According to LDA, NbV3Cr2Co2 (No. 107) (remark: doubtful: it includes the strain energy of another functional's geometry) has an E_mix (ref. V2CrCo and Nb2CrCo, both P4/mmm) of 48.20 meV atom⁻¹.